Calculated properties

* 2H-LiTaSe2 in P63/mmc: r2SCAN meta-GGA density 7.97 g/cm³, cohesive energy 4.80 eV/atom
* CaYbHf$_2$O$_6$ in P2$_1$/m: r2SCAN meta-GGA net magnetic moment 0.0 μB per atom
* ThCoH$_4$ in P2$_1$/m: PBEsol+DMFT at 600 K with a fixed double counting, paramagnetic paramagnet's gap by DMFT 0.0 eV, mass enhancement by DMFT 1.4, electronic heat capacity coefficient γ by DMFT, per formula unit 6.9 mJ/(mol K²), largest instantaneous local moment along one axis by DMFT 1.39 μB, paramagnet's largest lasting local moment along one axis by DMFT 0.3 μB
* Sr$_4$Bi$_2$O in I4mm: r²SCAN+rVV10 net magnetic moment 0.0 μB per atom
* elpasolite Cs$_2$NaYbCl$_6$: r2SCAN meta-GGA density 3.68 g/cm³, energy above competing phases -27 meV/atom, cohesive energy 3.59 eV/atom
* LuIrBe in P63/mmc: r2SCAN meta-GGA volume 17 Å³ per atom
* α-Eu$_2$GeS$_4$: r²SCAN+rVV10 net magnetic moment 2.0 μB per atom
* K4P2O7 in R3m: r2SCAN meta-GGA net magnetic moment 0.0 μB per atom
* CaAs in P-62m: HSE06 hybrid DFT calculated least direct gap 1.60 eV
* HfNb2Sn in P42/mmc: DFT (PBE) formation energy -0.2 eV per atom
* SrZrSe$_3$ in Pnma: HSE06 hybrid DFT calculated band gap 0.8 eV
* CuCl in P4$_2$/ncm, no spin: r²SCAN+rVV10 density 3.92 g/cm³, cohesive energy 3.28 eV/atom [observed: CuCl (F-43m): cohesive energy = 144.4 kcal/mol (298 K); CuCl (cubic, F-43m): density = 4.14 g/cm³ (298 K)]
* RbTlO in C2/m: HSE06 hybrid DFT calculated band gap 2.0 eV
* BaZn(CO$_3$)$_2$ in R$\bar{3}$m: r2SCAN meta-GGA formation energy -2.0 eV per atom
* NaBF$_4$ in I$\bar{4}$2m: r2SCAN meta-GGA bulk modulus 30 GPa
* Ge$_2$H$_7$Cl$_3$ in P1: HSE06 hybrid DFT calculated least direct gap 6.47 eV